Computed values

HSE run on threefold-coordinated C atom with one dangling bond and three Si neighbours, near the interface between SiO2 and the polar (0001) and (000-1) faces of 4H-SiC (model no. 2), 0.8 Å into the 4H-SiC from interface 2, the C face, (000-1), of 4H-SiC against SiO2, total charge 0, reaction: C• + H2 → C-H + H (remark: one path at one site in one model; this method missed its lab check) finished: apparent activation energy relative to the separated neutral dangling bond and gas-phase H2 = 0.99 eV, energy of the reaction-path end point relative to the neutral dangling bond and H2 at infinite separation = 0.72 eV, reaction energy for infinitely separated reactants and products = 0.15 eV
LAK on r²SCAN geometries run on In-Zn-O in the amorphous phase (In:Zn at. ratio 1:5), Zn atom (bonded to 4 O at 1.93 to 2.03 Å), pristine structure from quench run 3 (remark: such values missed their lab check; a learned potential made the glass) finished: C_Q (e²qQ/h) of ⁶⁷Zn = 15.1 MHz
r²SCAN run on amorphous oxide with a metal composition of In:Ga:Zn = 1:4:1, O atom (bonded to 3 Ga; 3.45 Å from the defect) at interstitial H (charge -1; as a hydroxyl; nearest metals Ga at 2.4 Å, Ga at 2.6 Å, Zn at 2.7 Å, Ga at 2.8 Å and In at 3.0 Å) (remark: such values missed their lab check; a learned potential made the glass; it may ionize in a larger cell; metals trap two of the electrons, and in HSE06 such forms are almost never as stable as charge +1) finished: ¹⁷O C_Q = 5.20 MHz, quadrupolar asymmetry = 0.13
RPBE on rescaled r²SCAN geometries run on Mo (Im-3m, cubic), pair of substitutional Ru and S atoms on the Mo sublattice, 108-site cell, d = 3.00 Å (sites 2.73 Å apart), no host neighbours in common (remark: the same calculation in r2SCAN missed its lab check on indium's pairs in Cu and Ag) finished: binding energy Eb (positive values indicate an attractive interaction) = 0.323 eV
r²SCAN on r²SCAN+rVV10 geometries run on adsorbate-free Rh (111) facet, surface Rh atom (bonded to 9 Rh, and to C of the adsorbate; level with the adsorbate-free surface's top heavy atom) beside intact adsorbed RuCp2, coverage = 1.01/nm2 (remark: partly dissociated, with a bond stretched by over 18%; at best metastable, as a reacted form is lower) finished: Rh Bader charge (ground state) = 0.06 e, atoms-in-molecules (AIM) charge on Rh with the core vacancy present and its charge counted = -0.07 e
HSE run on hexagonal GaN, nearest-neighbor As(N)–B(Ga) pair, charge +1, spin 1/2, about Cs symmetry, nucleus: Ga with 3 N at 1.92 to 1.93 Å and 1 As at 2.31 Å, 2.31 Å from the atom with the most spin (remark: the isotropic part lacks core polarization) finished: Fermi contact term for ⁶⁹Ga = -39.6 MHz, ⁶⁹Ga anisotropic hyperfine parameter b (A∥ = a + 2b) = 4.79 MHz
r²SCAN with semicore states run on amorphous Ga-Zn oxide (Ga:Zn = 5:1), O atom (bonded to 3 Ga at 1.86 to 1.88 Å), defect-free, quenched sample 7 (remark: such values missed their lab check; a learned potential made the glass) finished: ¹⁷O C_Q = 6.20 MHz
LAK on r²SCAN geometries run on amorphous In-Ga-Zn oxide (In:Ga:Zn = 1:2:1), O atom (bonded to 1 In and 2 Ga; 3.23 Å from the defect) at interstitial H (charge +1; as a hydroxyl; nearest metals Zn at 2.4 Å, Ga at 2.5 Å, In at 2.7 Å, Zn at 2.8 Å and Zn at 2.9 Å) (remark: such values missed their lab check; a learned potential made the glass) finished: ¹⁷O C_Q = 4.44 MHz
RPBE on rescaled r²SCAN geometries run on single N atom inserted into amorphous Ru72B28, one model cell, minimum-energy site, neighbouring Ru atoms at 1.95, 1.97, 1.98, 1.98 and 2.49 Å, no ZPE (remark: not checked against measurements; a learned potential made the glass) finished: solution energy per atom at the most stable site relative to N2 gas = 0.80 eV
r²SCAN+rVV10 run on TeZn (F-43m, cubic), Mn(i) finished: r_min(Mn–Zn), charge state q = +2 = 2.77 Å
a collision-limit estimate on PBE0-D3(BJ) run on gas-phase reaction TaCl5(NH3) → TaCl5 + NH3 (remark: not checked against measurements) finished: log10 k∞ (s⁻¹), upper bound, 200 °C = 4.8, log10 k∞ (s⁻¹), upper bound, 300 °C = 7.0, log10 k∞ (s⁻¹), upper bound, 400 °C = 8.4
GGA-PBEsol run on Al substituting for Mo at the (103)[010] symmetric tilt grain boundary in C11b MoSi2, one solute atom per 0.99 nm² (remark: not checked against measurements) finished: solute-induced change in the work of separation per solute atom in the Rice-Wang model, lowest-energy site on either fracture surface (negative = embrittling) = -2.55 eV
r²SCAN run on low quartz (O2Si), nearest-neighbor S(O)–S(O) pair, ground-state structure at each charge state q (remark: not checked against measurements) finished: defect relaxation volume for q = 0 = 38.7 Å^3, strain derivative of the formation energy in charge state 0 under tensile biaxial strain in the (001) plane = -160 meV/%, minimum ∂E_form/∂ε over orientations, uniaxial tension along [100] with lateral relaxation, charge state 0 = -87 meV/%, rate of change of the formation energy with uniaxial-stress tensile strain along [100], q = 0, highest value over orientations = -39 meV/%
GGA-PBEsol run on bare C-type In2O3(111), band of the Hf-O stretch of O bonded to Hf and two In (one mode per cell) at the reacting site after the step HfCl4 → HfCl3* + Cl*, lateral cell size 1.8 nm² (remark: such values missed their lab check in r2SCAN+rVV10; the product may have lower forms) finished: ν̃_harm = 576 cm⁻¹
LAK run on Mg_Hf substitution in amorphous HfO2 and amorphous SiO2 stacked between TiN(001) electrodes with 1.7 more O atoms per nm², 2.5 Å from the electrode's outermost atomic layer at interface 1 with the amorphous HfO2, bonded to 1 N plus 6 O, 8.6×10¹³ cm⁻² (remark: one site in one model; not checked against measurements) finished: formation energy at the electrode's Fermi level against hcp Mg and hcp Hf = 0.96 eV
r²SCAN run on CV (Fm-3m, cubic), boron trapped by the carbon vacancy, B uptake from B2H6 with H2 evolution, at a site bordered by 6 V, counting the cost of creating the vacancy by moving one C to its elemental phase (remark: not checked against measurements; run without spin, though r2SCAN would give the crystal moments) finished: solution energy without ZPE correction = 0.35 eV, solution energy E_sol including zero-point energy = 0.03 eV
G0W0@ωB97X-D3(BJ)//ωB97X-D3(BJ) run on gaseous Ba(OH), name: hydroxobarium (remark: not checked against measurements) finished: binding energy of occupied level 1, counted from the highest, with levels of like energy grouped = 4.7 eV, binding energy of occupied level 2, counted from the highest, with levels of like energy grouped = 9.9 eV, binding energy of occupied level 3, counted from the highest, with levels of like energy grouped = 14.2 eV, binding energy of occupied level 4, counted from the highest, with levels of like energy grouped = 27.7 eV
RPBE run on Pt diffusion in bulk Cu (remark: the same calculation in r2SCAN missed its lab check) finished: Pt–V pair migration energy (Cu sites) = 1.09 eV
rev-vdW-DF2 run on the reaction CH3N* → CH2N* + H* on Al/Cu-terminated θ-CuAl2(101) (remark: not checked against measurements) finished: reaction energy with each species adsorbed separately = 0.56 eV
ωB97X-D3(BJ) run on AlH(CH3)2 + H2 → AlH2(CH3) + CH4 (gas-phase protonolysis) finished: entropy of reaction at 298 K and 1 bar = 8.8 J/(mol K), change in zero-point energy on reaction = 14.7 kJ/mol
LAK on r²SCAN geometries run on amorphous oxide with a metal composition of In:Ga:Zn = 1:3:6, Zn atom (bonded to 3 O and 1 H; to 4 O without the defect; 2.03 Å from the defect) at an O vacancy holding one H (charge +1; as H on metal; the missing O was bonded to 1 Ga and 3 Zn; nearest metals Ga at 1.8 Å, Zn at 2.0 Å, Zn at 2.3 Å, Zn at 2.8 Å and Ga at 3.4 Å) (remark: such values missed their lab check; a learned potential made the glass) finished: C_Q (e²qQ/h) of ⁶⁷Zn = 37.7 MHz
TASK run on substitutional B on a threefold-coordinated Si site with three Si neighbors near the HfSiO4/Si(001) interface, bottom interface Si(001)/HfSiO4, no. 2, 0.6 Å on the Si side (remark: one site in one model; the same calculation in HSE06 missed its lab check) finished: 0/-1 trap level above the silicon valence band edge = 0.85 eV
r²SCAN-D4//ωB97X-D3(BJ) run on electron-induced ionization and fragmentation of an isolated Mn(CF3)(CO)4 molecule into a rearranged Mn(CF3)(CO)3⁺ ion and a neutral CO fragment (2 outgoing electrons) (remark: not checked against measurements; a ground state's spin is unsure) finished: thermochemical threshold at 0 K = 10.40 eV
PBEsol on HSE06 geometries run on monoclinic ZrO2 (P21/c), F on O's site next to Ti on Zr's site, charge -1, spin 1, on the O site with 3 Zr at a mean 2.09 Å, about C1 symmetry, nucleus: O with 3 Zr at 2.12 to 2.20 Å and 1 Ti at 2.29 Å, 2.29 Å from the atom with the most spin finished: ¹⁷O hyperfine coupling (Axx + Ayy + Azz)/3 = 2.12 MHz, ¹⁷O dipolar hyperfine coupling T (A∥ = a_iso + 2T) = 0.60 MHz, ∫(ρ↑ − ρ↓) dV over the atom's Voronoi cell = 0.024 electrons
r²SCAN run on amorphous In-Ga oxide (In:Ga = 1:1), H atom (neighbours Ga at 1.54 Å (which has 3 O); nearest O at 2.29 and 2.57 Å) at an O vacancy with one H 3.7 Å away (charge -1; as H on metal; the missing O was bonded to 1 In and 2 Ga; the metals nearest to the vacant site are In at 1.5 Å, In at 2.0 Å, In at 2.4 Å, In at 3.3 Å and Ga at 3.3 Å) (remark: such values missed their lab check, which had only other elements; a learned potential made the glass; it may ionize in a larger cell; metals trap two of the electrons, and in HSE06 such forms are almost never as stable as charge +1) finished: ²H quadrupole coupling constant C_Q = 0.077 MHz, quadrupolar asymmetry = 0.09
r²SCAN+rVV10 run on single adatom of Ru at a step of type A (square microfacet) on Os(0001) finished: ΔE(terrace → step foot) = -1.478 eV
PBEsol on r²SCAN geometries run on amorphous Ta4N with one added Zr atom, relaxed from the largest voids, site-averaged (remark: the same calculation in r2SCAN missed its lab check; a learned potential made the glass; single hops understate the barrier to diffusion) finished: lowest hopping barrier (single jump) = 2.35 eV, saddle-point solution energy of the lowest-barrier hop vs. bulk Zr = 2.56 eV
BEEF-vdW on rev-vdW-DF2 geometries run on bare rutile GeO2(110), ordered monolayer of the carboxylic acid C9H18O2 (R-COOH → RCOO* + H*, R = octyl, H* on a surface anion), 2.8 molecules per nm², 1 per cell (remark: this kind of calculation missed its lab check; sensitive to the slab's thickness; such changes were mostly too negative) finished: work function shift ΔΦ on coating (vacuum-level step, excluding band bending) = -2.54 eV
r²SCAN+rVV10 on rescaled rev-vdW-DF2 geometries run on H migration toward the interior of iridium at its stepped (211) surface, weakest-bound H_ads of 11 per cell (15.1 atoms nm⁻²), starting in the first 2.15 Å below the surface and ending 2.15–4.3 Å below it, both at minimum-energy sites, coadsorbates staying on the surface (remark: not checked against measurements; not the effective barrier, as the route passes a lower minimum that would trap the atom) finished: saddle-point energy relative to the initial site, ZPE not included = 0.37 eV
DD-r²SCAN run on 3C-SiC (F-43m), B on Si's site next to a vacancy of Si, in its lowest form at each charge (remark: the spin is unsure; the pair may not be bound; not checked against measurements) finished: lowest principal value of the defect elastic dipole, q = -2, Fermi energy at the valence-band maximum (expansion positive) = -7.2 eV, intermediate principal value of the elastic dipole tensor (positive = expansive) for charge state -2, Fermi level at the VBM = -5.3 eV, highest principal component of the elastic dipole tensor, P_max (charge state -2, Fermi level at the valence band maximum, positive for expansion of the host) = -1.2 eV
HSE run on β-N4Si3 (P6_3/m, hexagonal), Pb(Si), charge -1, spin 1/2, about Cs symmetry, nucleus: N with 2 Si at 1.65 to 1.66 Å and 1 Pb at 2.15 Å, 2.15 Å from the atom with the most spin, mean of 2 alike (remark: this charge is never the stable one) finished: ¹⁴N isotropic hyperfine coupling constant = 64.8 MHz, ¹⁴N anisotropic hyperfine constant b (A∥ = a + 2b) = 9.46 MHz, ¹⁴N NQCC = -1.83 MHz, η_EFG = 0.15, ∫(ρ↑ − ρ↓) dV over the atom's Voronoi cell = 0.184 electrons, s contribution to the site's PAW-sphere spin magnetisation = 0.023 electrons
PBEsol on HSE06 geometries run on monoclinic HfO2 (P2_1/c, monoclinic), nearest-neighbor Ta(Hf)–H(i) pair, charge +1, spin 1/2, about C1 symmetry, nucleus: O with 1 H at 1.91 Å, 1 Ta at 2.06 Å and 2 Hf at 2.08 to 2.14 Å, 2.06 Å from the atom with the most spin (remark: this charge is never the stable one) finished: ¹⁷O hyperfine coupling (Axx + Ayy + Azz)/3 = 4.11 MHz, ¹⁷O dipolar hyperfine coupling T (A∥ = a_iso + 2T) = -3.17 MHz, ¹⁷O nuclear quadrupole coupling e²Qq/h = -1.55 MHz, ∫(ρ↑ − ρ↓) dV over the atom's Voronoi cell = 0.040 electrons